First-principles data

SrLiAs (space group P6̄m2)
functional: MVS
mean electron mass: 0.78 m_e

Na2MoO2Se2 (space group C2/c)
functional: r2SCAN meta-GGA
remark: doubtful
mean electron mass: 1.50 m_e

Ca₃AsBrCl₂ (space group P4/mmm)
functional: GAM
mean electron mass: 0.46 m_e

CsZnSb (space group P6̄m2)
functional: DFT (PBEsol)
mean electron mass: 0.05 m_e